At the DFT (r2SCAN) level, the (010) surface of Sr3In2Sn2 (space group Immm) (9.8 Å film) shows a surface energy of 0.78 J/m^2.

According to DFT (PBEsol), a (001) slab of strontium scandium oxide Sr₂Sc₂O₅ (space group C2/m) (t_film = 11.1 Å) (remark: doubtful: the cells may differ in a second way, such as a distortion that only some of them made, so their differences needn't come from the stated change) has a surface energy of 1.01 J/m^2.

According to hybrid DFT (HSE06), an intermetallic SrMgCu₂Ga₂(112̄0) slab (space group P3̄m1) (t_film = 6.4 Å) has a DOS within ~0.2 eV of EF of 0.469 states/eV per atom.

According to hybrid DFT (HSE06), intermetallic Zr₃Pt₃ZnAl₂ (space group Amm2) has a DOS within ~0.2 eV of EF of 0.379 states/eV per atom.

According to DFT (PBEsol), intermetallic Mn₂FePdNi₂ (space group P4mm) has a cell volume per atom of 12.3 Å^3/atom.

At the DFT (r2SCAN) level, the point defect Vac_Ir⁰ in intermetallic Mg₂NbIr (space group F4̄3m) (64-site supercell) shows an average outward relaxation of the first-neighbor shell around the defect of -0.048 Å and a maximum change in position of a host atom of 0.148 Å.

At the HISS level, the iron sulfide Fe₃S (space group I4̄) shows a total magnetic moment per atom of 2.12 Bohr magnetons per atom.

According to DFT (r2SCAN), the point defect Oᵢ⁰ in silver mercury oxide Ag₂HgO₄ (space group I4₁/a) (28-site supercell) has a calculated largest Eg near the Fermi energy of 0.927 eV and a calculated energy gap between occupied and unoccupied states of 0.927 eV.

According to hybrid DFT (HSE06), intermetallic TaW₆ (space group R3̄) (remark: doubtful: it includes the strain energy of another functional's geometry) has an E_form of -0.05 eV per atom.

According to DFT (PBEsol), the (11-20) surface of Cd4ZnO5 (space group R3m) (7.0 Å film) has an avg. NN distance rNN of 2.051 Å, a slab thickness between the outermost nuclei of 5.502 Å and a closest atom–atom distance of 1.853 Å.

According to DFT (r2SCAN), SiC2N4 (space group Pn-3m) has a stiffness matrix element C11 of 110.1 GPa, a stiffness matrix element C12 of 112.9 GPa and a stiffness matrix element C44 of -3.57 GPa.

At the hybrid DFT (HSE06) level, the point defect Zn_Al (site 1 of 3) in intermetallic AgAl (space group P3m1) (8.33% Zn substitution) shows a DOS within ~0.4 eV of EF of 0.270 states/eV per atom.

According to rev-vdW-DF2, Ga substituting for Zn in VIr2Zn (space group P4/mmm) (1 in 8) (remark: doubtful: it includes the strain energy of another functional's geometry) has a ΔE_sub of -0.48 eV.

According to HSE06+D3(BJ), the point defect Ta_Mo (next to 4 S and 2 Se) in MoVS₃Se (space group P1) (on 1 of 4 sublattice sites) has a DOS within ~0.4 eV of EF of 0.141 states/eV per atom, a degree of spin polarisation around EF of -34.37 %, a net spin magnetic moment per cell of 4.624 μB and a maximum local spin moment of 1.261 μB.

According to revTPSS, the (11-20) surface of LiBC (space group P63/mmc) (4.1 Å film) has a calculated direct gap Eg,dir of 0.674 eV.

According to hybrid DFT (HSE06), an intermetallic NbNi₂Al₃(110) slab (space group P4/mmm) (t_film = 4.0 Å) has a calculated band gap of 0.00 eV.

At the DFT (r2SCAN) level, the (100) surface of InAl4P5 (space group I-4) (17.5 Å film) shows a CBM depth below vacuum of 4.24 eV.

According to DFT (PBEsol), the point defect Zn_Co in intermetallic Ir₂CoNi (space group I4/mmm) (11.1% Zn substitution) has a lattice parameter a of 3.721 Å, a lattice parameter c of 7.111 Å, a ⟨dNN⟩ (dopant site, 12-fold coordination) of 2.627 Å and a ΔV/V (per-atom volumes) of 0.654 %.

At the DFT (PBEsol) level, the cesium thallium niobium telluride CsTl₂NbTe₄ (space group I4̄2m) shows a calculated band gap of 1.34 eV.

At the DFT (r2SCAN) level, Mn substituting for Ti in Ti2Nb2GaC3 (space group P63/mmc) (25% Mn) shows a lattice parameter a of 3.106 Å, a lattice parameter c of 23.30 Å, a ⟨dNN⟩ (dopant site, 3-fold coordination) of 1.989 Å and a ΔV/V (per-atom volumes) of -2.130 %.

At the DFT (r2SCAN) level, a neutral S vacancy (3-fold site) in a sheet of Sb2STe2 (40-atom cell) (remark: doubtful: the cells may differ in a second way, such as a distortion that only some of them made, so their differences needn't come from the stated change) shows a CBM depth below vacuum of 4.28 eV.

According to HSE12s, the hafnium zirconium nitride Hf₂ZrN (space group Pnna) has a DOS within ~0.4 eV of EF of 0.435 states/eV per atom.

At the DFT (PBEsol) level, an intermetallic Pd₈In(110) slab (space group I4/mmm) (t_film = 17.6 Å) shows a work function Φ of 5.13 eV.

According to DFT (LDA), the molybdenum indium oxide MoInO₄ (space group P2₁/c) has a total magnetic moment per atom of 0.12 Bohr magnetons per atom.

At the hybrid DFT (HSE06) level, an intermetallic La₄Zn₃Ga(112̄0) slab (space group R3̄m) (t_film = 7.8 Å) shows a calculated band gap of 0.00 eV.

At the SevenNet-0 (machine-learned potential) level, the point defect Vac_Ag⁰ in intermetallic MoPt₂Ag (space group P4/mmm) (32-atom cell, chemical potentials of the pure elements) shows a formation energy of 0.64 eV.

At the DFT (PBEsol) level, the (001) surface of Au2Al (space group I41/amd) (11.4 Å film) shows a DOS within ~0.2 eV of EF of 0.292 states/eV per atom.

At the MACE-MPA-0 (machine-learned potential) level, ordered KAuSe₀.₂₅S₁.₇₅ (space group Imm2) shows an E_form of -0.58 eV per atom.

According to hybrid DFT (HSE06), the point defect Pb_In in intermetallic Au₄Zn₃In (space group Pmma) (on 1 of 4 sublattice sites) (remark: doubtful) has a ΔE_sub of 0.97 eV.

According to PET-MAD-S 1.6 (machine-learned potential), an InSbSnS(112̄0) slab (space group R3m) (t_film = 4.8 Å) has a surface energy of 0.24 J/m^2.

According to HISS, a freestanding sheet of GdSI has a calculated largest Eg near the Fermi energy of 3.885 eV, a calculated energy gap between occupied and unoccupied states of 3.885 eV and a maximum local spin moment of 7.010 μB.

According to r2SCAN+rVV10, an intermetallic CrAl₈(001) slab (space group I4/mmm) (t_film = 3.9 Å) has a surface energy of 1.40 J/m^2.